crystal	space group	method	strongest IR peak position [cm^-1]	infrared intensity I_IR of the strongest IR-active phonon [km/mol]	total integrated IR intensity [km/mol]	frequency of the highest polar LO mode [cm^-1]
orthorhombic Sr2InAlS5	Cmc21	DFT-r2SCAN	381	469	3692	512
Sm3MnAlS7	P63	r2SCAN and HSE06	172	868	6052	496
monoclinic Y2Bi2O7	Cm	DFT-r2SCAN	412	1074	9194	645
tetragonal KNaNbOF5	P4/nmm	DFT-r2SCAN	546	967	2424	1012
Cs2NaYCl6	Fm-3m	r2SCAN+rVV10 and r2SCAN	276	934	1461	314
rhombohedral BiNiO3	R3	r2SCAN+U and HSE06	406	809	3792	567
Y3RuO7	Amm2	r2SCAN and HSE06	285	2169	14127	816
triclinic TeSO5	P-1	r2SCAN+rVV10 and r2SCAN	756	554	7335	1324
orthorhombic BaYAgTe2Se	Cmcm	r2SCAN+rVV10 and r2SCAN	125	363	1207	192
tetragonal Ag2PdF4	I4/mmm	DFT-r2SCAN	503	532	982	543
chalcopyrite MgSnAs2	-	r2SCAN+rVV10 and r2SCAN	288	360	961	309
orthorhombic YInS3	Ama2	r2SCAN+rVV10 and r2SCAN	231	381	2011	388
tetragonal Al2TeS4	I4/m	DFT-r2SCAN	417	1874	4324	501
monoclinic Ba2VO4	P21/c	r2SCAN+U and HSE06	654	1354	5699	801
tetragonal AgGaSiSe4	I-4	r2SCAN+rVV10 and r2SCAN	399	701	1676	434
orthorhombic Ca2CuO3	Immm	PBEsol+U	491	822	3641	706
SrY2O4	Pnma	DFT-r2SCAN	266	1850	5708	628
monoclinic Dy3NTe3	P21/c	r2SCAN+rVV10 and r2SCAN	541	1389	5210	586
monoclinic Ta12MoO33	C2	DFT-r2SCAN	527	9001	85407	1039
chalcopyrite LiInTe2	-	r2SCAN+rVV10 and r2SCAN	316	343	766	334
monoclinic Se2S	P21	r2SCAN+rVV10 and r2SCAN	329	61.0	149	352
monoclinic Zn4MnTe5	Cm	r2SCAN+rVV10 and PBEsol+U	178	263	1329	214
orthorhombic PtGeS	Pca21	DFT-r2SCAN	224	154	753	364
triclinic IrSi3As2	P1	DFT-r2SCAN	442	205	1526	518
double perovskite Ba2GdNbO6	I4/m	r2SCAN and HSE06	484	3220	13397	699
rhombohedral Ba3Tm4O9	R32	DFT-r2SCAN	254	3318	12234	693
V6O11	P-1	r2SCAN+U and HSE06	615	1491	21826	827
monoclinic Tb3Si2S8I	C2/c	DFT-r2SCAN	557	762	5681	584
tetragonal SrCaFe2As2F2	P4mm	r2SCAN and PBEsol+U	245	844	2184	398
BiCuPtS3	P212121	DFT-r2SCAN	280	156	1178	370
triclinic MoO(SO4)	P-1	r2SCAN+U and HSE06	680	1972	7837	1264
orthorhombic InS	Pnnm	DFT-r2SCAN	229	288	805	322